Computed values

gas-phase ion-pair formation e⁻ + PMe2(NiPr2) → PMe2⁻ + NiPr2⁺ (rearranged) + e⁻ by B2GP-PLYP-D3(BJ)//ωB97X-D3(BJ) (remark: not checked against measurements) -> minimum energy thermochemically required for the reaction at 0 K 6.96 eV
gas-phase ion-pair formation e⁻ + NbCl4(OiPr) → NbCl3(OiPr)⁺ + Cl⁻ + e⁻ by r2SCAN-D4//ωB97X-D3(BJ) (remark: not checked against measurements) -> minimum energy thermochemically required for the reaction at 0 K 6.50 eV
gas-phase dissociative electron attachment e⁻ + Mg(OH)(Me-amd) → Mg(Me-amd)⁻ + OH, Me-amd: N,N'-dimethylacetamidinato by r2SCAN-D4//ωB97X-D3(BJ) (remark: not checked against measurements) -> minimum energy thermochemically required for the reaction at 0 K 4.31 eV
gas-phase ion-pair formation e⁻ + La(OH)(OiPr)2 → La(OiPr)2⁺ + OH⁻ + e⁻ by ωB97M-V//ωB97X-D3(BJ) (remark: not checked against measurements) -> minimum energy thermochemically required for the reaction at 0 K 8.13 eV
gas-phase ion-pair formation e⁻ + Ti(OMe)4(NHMe2) → Ti(OMe)3(NHMe2)⁺ + OCH3⁻ + e⁻ by ωB97M-V//ωB97X-D3(BJ) (remark: not checked against measurements) -> minimum energy thermochemically required for the reaction at 0 K 7.18 eV
gas-phase dissociative electron attachment e⁻ + Sb(OH)(OiPr)2 → Sb(OH)(OiPr) + OiPr⁻ by PBE0-D3(BJ)//ωB97X-D3(BJ) (remark: not checked against measurements) -> minimum energy thermochemically required for the reaction at 0 K 1.59 eV
gas-phase ion-pair formation e⁻ + TeMe(OSiMe3) → Te(OSiMe3)⁻ + CH3⁺ + e⁻ by ωB97M-V//ωB97X-D3(BJ) (remark: not checked against measurements) -> minimum energy thermochemically required for the reaction at 0 K 9.96 eV
gas-phase dissociative ionization e⁻ + GaMe2(NC4H8) → GaMe(NC4H8)⁺ + CH3 + 2 e⁻, ligand: pyrrolidino by CCSD(T)//ωB97X-D3(BJ) (remark: not checked against measurements) -> minimum energy thermochemically required for the reaction at 0 K 9.31 eV
the gas-phase ion-pair formation e⁻ + CuF(hfac) → Cu(hfac)⁺ + F⁻ + e⁻, hfac: hexafluoroacetylacetonato by B2GP-PLYP-D3(BJ)//ωB97X-D3(BJ) (remark: not checked against measurements) -> minimum energy thermochemically required for the reaction at 0 K 9.34 eV
the gas-phase dissociative electron attachment e⁻ + ScCl2(NHtBu) → ScCl(NHtBu)⁻ (rearranged) + Cl by CCSD(T)//ωB97X-D3(BJ) (remark: not checked against measurements; spin-contaminated) -> minimum energy thermochemically required for the reaction at 0 K 4.25 eV
the gas-phase dissociative ionization e⁻ + AlMe3(PMe3) → AlMe2(PMe3) + CH3⁺ + 2 e⁻ by CCSD(T)//ωB97X-D3(BJ) (remark: not checked against measurements) -> minimum energy thermochemically required for the reaction at 0 K 13.36 eV
electron-attachment-induced ligand dissociation of gaseous W(CO)5(py) into W(CO)5⁻ and py, py: pyridine by PBE0-D3(BJ)//ωB97X-D3(BJ) (remark: not checked against measurements) -> minimum energy thermochemically required for the reaction at 0 K -0.60 eV
gas-phase dissociative ionization e⁻ + Nb(iPr)F4 → Nb(iPr)F3⁺ + F + 2 e⁻ by PBE0-D3(BJ)//ωB97X-D3(BJ) (remark: not checked against measurements) -> minimum energy thermochemically required for the reaction at 0 K 12.34 eV
gas-phase ion-pair formation e⁻ + Nb(SiMe3)F4 → NbF4⁻ + SiMe3⁺ + e⁻ by B2GP-PLYP-D3(BJ)//ωB97X-D3(BJ) (remark: not checked against measurements) -> minimum energy thermochemically required for the reaction at 0 K 6.69 eV
gas-phase dissociative ionization e⁻ + SeH(NHtBu) → SeH + NHtBu⁺ (rearranged) + 2 e⁻ by ωB97M-V//ωB97X-D3(BJ) (remark: not checked against measurements) -> minimum energy thermochemically required for the reaction at 0 K 7.12 eV
gas-phase dissociative electron attachment e⁻ + Hf(NMe2)3(NSi2H6) → Hf(NMe2)3 + NSi2H6⁻ by r2SCAN-D4//ωB97X-D3(BJ) (remark: not checked against measurements) -> minimum energy thermochemically required for the reaction at 0 K 2.02 eV
the gas-phase ion-pair formation e⁻ + Mn(OH)(Me-amd) → Mn(Me-amd)⁺ + OH⁻ + e⁻, Me-amd: N,N'-dimethylacetamidinato by PBE0-D3(BJ)//ωB97X-D3(BJ) (remark: not checked against measurements) -> minimum energy thermochemically required for the reaction at 0 K 8.66 eV
the gas-phase dissociative electron attachment e⁻ + Ti(NHMe)(NMe2)3 → Ti(NMe2)3⁻ + NHMe by B2GP-PLYP-D3(BJ)//ωB97X-D3(BJ) (remark: not checked against measurements; a ground state's spin is unsure) -> minimum energy thermochemically required for the reaction at 0 K 3.83 eV
electron-impact ion-pair formation from gas-phase CoCl(CO)3 giving Co(CO)3⁺ and Cl⁻ by CCSD(T)//ωB97X-D3(BJ) (remark: not checked against measurements; some of this molecule's thresholds have a large triples correction; a ground state's spin is unsure) -> minimum energy thermochemically required for the reaction at 0 K 7.27 eV
Cl-atom loss on electron ionization of gaseous ZrCl4(PH3) (products: ZrCl3(PH3)⁺ + Cl + 2 e⁻) by CCSD(T)//ωB97X-D3(BJ) (remark: not checked against measurements) -> minimum energy thermochemically required for the reaction at 0 K 11.14 eV
gas-phase dissociative electron attachment e⁻ + GaCl(NEt2) → GaCl + NEt2⁻ by CCSD(T)//ωB97X-D3(BJ) (remark: not checked against measurements) -> minimum energy thermochemically required for the reaction at 0 K 0.17 eV
gas-phase ion-pair formation e⁻ + ZnH(NMe2) → ZnH⁻ + NMe2⁺ (rearranged) + e⁻ by CCSD(T)//ωB97X-D3(BJ) (remark: not checked against measurements) -> minimum energy thermochemically required for the reaction at 0 K 8.09 eV
gas-phase dissociative ionization e⁻ + Ti(OMe)4(OMe2) → Ti(OMe)4⁺ + Me2O + 2 e⁻ by ωB97M-V//ωB97X-D3(BJ) (remark: not checked against measurements) -> minimum energy thermochemically required for the reaction at 0 K 9.23 eV
the gas-phase dissociative ionization e⁻ + Fe(C4H6)(CO) → Fe(C4H6)⁺ + CO + 2 e⁻, ligand: butadiene by CCSD(T)//ωB97X-D3(BJ) (remark: not checked against measurements; some of this molecule's thresholds have a large triples correction) -> minimum energy thermochemically required for the reaction at 0 K 8.34 eV